DFT results

Calculations on gadolinium at the silicon position (Gd$_{\mathrm{Si}}$) in 4H-silicon carbide (4H polytype, quasi-cubic (k) Si site, charge -1, no free-carrier scattering, 1e20 defects/cm³, averaged over directions) with PBEsol (partly with r2SCAN force constants) + T-matrix and Boltzmann transport (remark: the same calculation in r2SCAN missed its lab check on dopants that give free carriers; from a small supercell, whose images affect the defect strongly) yield a lattice thermal conductivity at 300 K (with only the defect's mass change) of 143 W/(m K).